[r2SCAN + spin-orbit coupling] Fe5Ge3 [C2/c]: magnetocrystalline anisotropy constant = 0.23 MJ/m³, magnetic anisotropy energy (MAE) = 0.030 meV per magnetic atom, μ₀H_K = 0.42 T, magnetic hardness parameter κ = 0.39, theoretical (BH)_max = 319 kJ/m³ [lab value: Fe5Ge3 (hexagonal, P63/mmc): magnetic anisotropy constant = -0.85 MJ/m³ (77 K, K1)]
[r2SCAN shifted to the HSE06 gap] EuF6Ti [Fm-3m]: ideal solar cell efficiency for a 0.5 μm thick absorber with direct absorption only = 6.8 %
[HSE06] As4MgSn2Zn [I-4], V_Zn: transition level (0/2-) above Ev = 0.39 eV, transition level (0/2-) below Ec = 0.59 eV
[r2SCAN with HSE06 band edges] BaTa2O6 [P-31m], La on Ba's site, in the growth that favours it most: midgap formation energy = -0.46 eV
[r2SCAN with HSE06 band edges] O4SnTi [Cm], Nb_Ti, 2a (0.34, 0, 0.82), allowed μi giving the lowest defect ΔHf (remark: further charges may be stable): midgap formation energy = -1.01 eV
[r2SCAN + spin-orbit coupling] MnTe2Ti6 [P-62m]: orbital magnetic moment of manganese with spins along c = 0.007 Bohr magnetons, orbital moment μL of Mn for spins parallel to the a axis = 0.007 Bohr magnetons
[r2SCAN with HSE06 band edges] LuNbO4 [P2/c], interstitial Nb: double donor level (2+/+) above Ev = 3.20 eV, double donor level (2+/+) below Ec = 1.77 eV, donor level (+/0) above Ev = 3.83 eV, donor level (+/0) below Ec = 1.14 eV, acceptor level (0/-) above Ev = 4.21 eV, acceptor level (0/-) below Ec = 0.76 eV
[r²SCAN] LiN3Si2 [Cmc21]: ferroelectric switching barrier (upper bound) = 287 meV atom⁻¹, polar well depth ΔE per atom (upper bound) = 287 meV atom⁻¹
[r2SCAN+rVV10] CsS4SiSm [P212121]: rms vibrational amplitude of cesium along a single axis at T = 0 K = 0.051 Å, rms vibrational amplitude of samarium along a single axis at T = 0 K = 0.038 Å, rms vibrational amplitude of silicon along a single axis at T = 0 K = 0.049 Å, rms vibrational amplitude of sulfur along a single axis at T = 0 K = 0.055 Å
[r²SCAN] Mn [Im-3m]: Weiss constant θ = -1830 K
[r2SCAN+rVV10 with HSE06 band edges] PbS(100) on top of Tl2PtCl6(100) (remark: this method missed its lab check): conduction band offset Ec(PbS) − Ec(Tl2PtCl6) = -0.04 eV
[r²SCAN] Sc3IrGe3 [Pnma]: Vzz at the Ir nucleus = -6.00 ×10²¹ V/m², electric field gradient asymmetry η at the iridium nucleus = 0.45, unsigned quadrupole coupling constant (QCC) of Ir = 118 MHz, highest Ir NQR frequency = 61.1 MHz
[r²SCAN] CsO6Pu2 [P-1]: volume = 19.3 Å^3/atom
[r2SCAN+rVV10] Cd2HgSe3 [Cc]: rms vibrational amplitude of mercury along a single axis at T = 298 K = 0.198 Å, rms vibrational amplitude of cadmium along a single axis at T = 298 K = 0.158 Å, rms vibrational amplitude of selenium along a single axis at T = 298 K = 0.141 Å
[r²SCAN] GeIr2Sr2 [C2/c]: Vzz at the Ir nucleus = -21.3 ×10²¹ V/m², electric field gradient asymmetry η at the iridium nucleus = 0.70
[r2SCAN+rVV10] As3Ga3In2S3 [Pmm2]: rms vibrational amplitude of indium along a single axis at T = 0 K = 0.043 Å, rms vibrational amplitude of gallium along a single axis at T = 0 K = 0.044 Å, rms vibrational amplitude of arsenic along a single axis at T = 0 K = 0.041 Å, rms vibrational amplitude of sulfur along a single axis at T = 0 K = 0.058 Å
[GW (G₀W₀@HSE06)] stannite-type CdCu2SnTe4: calculated Eg = 0.89 eV
[r2SCAN + spin-orbit coupling] Co2PdPt [Cmmm]: magnetocrystalline anisotropy constant = 2.28 MJ/m³, magnetic anisotropy energy (MAE) = 0.38 meV per magnetic atom, μ₀H_K = 5.4 T, magnetic hardness parameter κ = 1.58, theoretical (BH)_max = 227 kJ/m³
[r2SCAN+rVV10 with HSE06 band edges] kermesite (OS2Sb2) [P-1], vanadium-for-Sb substitution, Wyckoff position 2i (0.04, 0.67, 0.13), at the chemical potential limit that most favours the defect (remark: further charges may be stable): E_f(q = +2, EF = E_VBM) = -0.50 eV, E_f(q = +1, EF = E_VBM) = 0.88 eV
[r2SCAN + spin-orbit coupling] GeNi6Pt2 [C2/m]: magnetocrystalline anisotropy constant = 2.36 MJ/m³, magnetic anisotropy energy (MAE) = 0.26 meV per magnetic atom, μ₀H_K = 14 T
[r²SCAN] AgV2O6 [P-1]: root mean square displacement (RMSD) of Ag along the crystallographic a axis at 298 K = 0.085 Å, RMS atomic displacement (Ag, b axis, 298 K) = 0.078 Å, 298 K rms displacement ⟨u_c²⟩^(1/2) of silver atoms = 0.073 Å, root mean square displacement (RMSD) of V along the crystallographic a axis at 298 K = 0.065 Å, RMS atomic displacement (V, b axis, 298 K) = 0.067 Å, 298 K rms displacement ⟨u_c²⟩^(1/2) of vanadium atoms = 0.069 Å
[r2SCAN+rVV10 with HSE06 band edges] AsGa4Sb3 [I-42m], Mn_Ga, defect formation energy minimized over growth conditions: E_f(q = 0, EF = E_VBM) = 0.85 eV, E_f(q = -1, EF = E_VBM) = 1.05 eV
[r2SCAN + spin-orbit coupling] FeTa3Zr2 [R-3m]: magnetocrystalline anisotropy constant = 1.00 MJ/m³, magnetic anisotropy energy (MAE) = 0.70 meV per magnetic atom
[r2SCAN + spin-orbit coupling] Fe2NiPt8 [C2/m]: magnetocrystalline anisotropy constant = 0.77 MJ/m³, magnetic anisotropy energy (MAE) = 0.25 meV per magnetic atom, μ₀H_K = 2.6 T, magnetic hardness parameter κ = 1.30, theoretical (BH)_max = 113 kJ/m³